Calculated properties

The 13 O atoms (those within 4 Å of the defect) at interstitial H (charge -1; as H on metal; nearest metals Zn at 1.6 Å, Zn at 1.7 Å, In at 3.2 Å, In at 3.4 Å and Zn at 3.4 Å) in InGaZnO4 in a low-density amorphous state at 5.53 g/cm³ was studied in r2SCAN (remark: not checked against measurements; a learned potential made the glass; usually not the lowest form at this charge; without the cell's charged background, about 0.2 eV higher per unit of positive charge), where its average O 1s XPS binding-energy shift (initial-state approximation, referenced to the same atoms without the defect) equals 0.04 eV.

Within r2SCAN, the 14 non-hydroxyl O atoms (those within 4 Å of the defect) at interstitial H (charge -1; as a hydroxyl; nearest metals Ga at 2.4 Å, Ga at 2.4 Å, Ga at 2.4 Å, Ga at 2.5 Å and Ga at 2.8 Å) in amorphous multicomponent oxide with In, Ga and Zn cations in a mole ratio of 1:4:1 (remark: not checked against measurements; a learned potential made the glass; it may ionize in a larger cell; metals trap two of the electrons, and in HSE06 such forms are almost never as stable as charge +1; without the cell's charged background, about 0.2 eV higher per unit of positive charge) is found to have an average O 1s XPS binding-energy shift (initial-state approximation, referenced to the same atoms without the defect) of -0.07 eV.

The 13 O atoms (those within 4 Å of the defect) at an O vacancy (charge 0; the missing O was bonded to 3 Ga; nearest metals Ga at 1.5 Å, Ga at 1.7 Å, Ga at 2.2 Å, Ga at 3.3 Å and Ga at 3.5 Å) in amorphous Ga2O3 was studied in r2SCAN (remark: not checked against measurements; a learned potential made the glass), where its average O 1s XPS binding-energy shift (initial-state approximation, referenced to the same atoms without the defect) equals 0.00 eV.

Within r2SCAN, the 13 non-hydroxyl O atoms (those within 4 Å of the defect) at interstitial H (charge -1; as a hydroxyl; nearest metals Zn at 2.2 Å, In at 2.4 Å, Zn at 2.5 Å, In at 2.6 Å and Zn at 2.6 Å) in amorphous ternary oxide containing indium and zinc in a mole ratio of 1 to 3 (remark: not checked against measurements; a learned potential made the glass; it may ionize in a larger cell; metals trap two of the electrons, and in HSE06 such forms are almost never as stable as charge +1; includes a lasting rearrangement of the glass; without the cell's charged background, about 0.2 eV higher per unit of positive charge) is found to have an average O 1s XPS binding-energy shift (initial-state approximation, referenced to the same atoms without the defect) of 0.08 eV.